DFT results

step Rh(acac)(CO)2* → Rh(CH3C(O)CHC(CH2)O)(CO)2* + H* on the (111) surface of rhodium precovered with 7.6 CO species per square nanometre, 1.57 nm² cell, acac: acetylacetonate by RPBE//rev-vdW-DF2 (remark: the barrier may be far too high, as the path may not begin at the reactant's lowest pose) => TS energy vs. gas-phase reactant 2.61 eV, difference in gas-referenced transition-state energy between the covered and clean surfaces (covered − clean) 2.86 eV
Mo(C6H6)2* dissociation to Mo(C6H6)* + C6H6* on C6H6-precovered Mo(110) (1.1 C6H6 nm⁻²), lateral cell area: 1.75 nm² by rev-vdW-DF2 (remark: this method missed its lab check on clean surfaces' barriers; the barrier may be too high, as the path starts above the reactants' lowest state; a lower path, on which other bonds change too, may exist; the path may rise further; any barrier to entering the layer is left out; only an estimate, as no saddle converged) => TS energy vs. gas-phase reactant -0.18 eV
conversion of surface-bound HCHO to surface-bound CH2 and one O adatom on Ru(0001) with acac preadsorbed at an areal density of 2.5 nm⁻², 1.59 nm² cell, acac: acetylacetonate by optB88-vdW//rev-vdW-DF2 (remark: the same calculation in rev-vdW-DF2 missed its lab check on clean surfaces' barriers; the barrier may be too high, as the path starts above the reactants' lowest state; any barrier to entering the layer is left out) => TS energy vs. gas-phase reactant -0.24 eV
AlH(CH3)2* → AlH(CH3)* + CH3* on Al/Ni-terminated NiAl(110) with 22.4 Ni/nm² preadsorbed, lateral cell area: 0.94 nm² by r²SCAN+rVV10//rev-vdW-DF2 (remark: the same calculation in rev-vdW-DF2 missed its lab check on clean surfaces' barriers; the surface itself rearranges; may include the slab's own magnetism) => TS energy vs. gas-phase reactant -2.76 eV, difference in gas-referenced transition-state energy between the covered and clean surfaces (covered − clean) -0.99 eV
the reaction Co(iPr-amd)2* → Co(CH3CH(CH3)NC(CH2)NCH(CH3)CH3)(iPr-amd)* + H* on Si-terminated CoSi2(111) precovered with 6.1 Co per nm², 1.49 nm² cell, iPr-amd: N,N'-diisopropylacetamidinate by r²SCAN+rVV10//rev-vdW-DF2 (remark: the same calculation in rev-vdW-DF2 missed its lab check on clean surfaces' barriers; may include the slab's own magnetism; the program warned about an electronic state; may be bound too weakly, as this method favours another spin) => TS energy vs. gas-phase reactant -2.41 eV
SiI2(ads) → SiI(ads) + I(ads) on NbSi2(10-12) (Si termination, Si precoverage 15.6 nm⁻²), lateral cell area: 1.53 nm² by rev-vdW-DF2 (remark: this method missed its lab check on clean surfaces' barriers; the layer has a lower arrangement that the search missed; the surface itself rearranges; the layer is metastable) => TS energy vs. gas-phase reactant -2.47 eV
Ti(C6H6)2* → Ti(C6H6)* + C6H6* on C54-TiSi2(111) (Si-terminated) with 13.2 H/nm² preadsorbed, lateral cell area: 1.82 nm² by RPBE//rev-vdW-DF2 (remark: the layer has a lower arrangement that the search missed; the surface itself rearranges; counts from the reactant's rearranged layer; the search may have missed a lower arrangement of the layer; may include a further rebuilding of the surface; any barrier to entering the layer is left out; DFT didn't follow the whole path; the saddle is mainly another motion than the bond's breaking) => TS energy vs. gas-phase reactant 1.51 eV
Si2H6* dissociation to SiH3SiH2* + H* on F/Ir(211) with 12.8 F atoms/nm², lateral cell area: 1.09 nm² by rev-vdW-DF2 (remark: this method missed its lab check on clean surfaces' barriers; the layer rearranges into a higher form than its reference, and a lower one may exist; the barrier may be too low, as DFT didn't follow the whole path; an earlier saddle may be higher) => TS energy vs. gas-phase reactant -0.85 eV
the reaction AlH3(N(CH3)3)* → AlH2(N(CH3)3)* + H* on Al/Rh-terminated RhAl(110) precovered with 11.9 F per nm², 1.01 nm² cell by RPBE//rev-vdW-DF2 (remark: the layer has a lower arrangement that the search missed; the saddle has no imaginary mode on a rigid slab; the surface itself rearranges; counts from the reactant's rearranged layer; may include a further rebuilding of the surface; any barrier to entering the layer is left out; the saddle is mainly another motion than the bond's breaking) => TS energy vs. gas-phase reactant -2.81 eV
the reaction Si3H8* → SiH3SiHSiH3* + H* on Si-terminated Mo3Si(110) precovered with 5.9 I per nm², 1.35 nm² cell by RPBE//rev-vdW-DF2 (remark: the layer rearranges into a higher form than its reference, and a lower one may exist) => TS energy vs. gas-phase reactant 2.35 eV
the reaction Ru(EtCp)2* → Ru(EtCp)* + (EtCp)* on Al-terminated RuAl(100) precovered with 1.2 (EtCp) per nm², 1.61 nm² cell by RPBE//rev-vdW-DF2 (remark: the barrier may be too high, as the path starts above the reactants' lowest state; the layer rearranges into a higher form than its reference, and a lower one may exist; the search may have missed a lower arrangement of the layer; the saddle is mainly another motion than the bond's breaking) => TS energy vs. gas-phase reactant 3.73 eV
reaction Al(CH3)3* → Al(CH3)2* + CH3* on Al-terminated γ-TiAl(110) precovered with 6.6 I per nm², lateral cell area: 1.37 nm² by RPBE//rev-vdW-DF2 (remark: the saddle has no imaginary mode on a rigid slab; the surface itself rearranges; the layer rearranges into a higher form than its reference, and a lower one may exist; may include a further rebuilding of the surface; getting through the layer probably has a higher barrier) => TS energy vs. gas-phase reactant 3.20 eV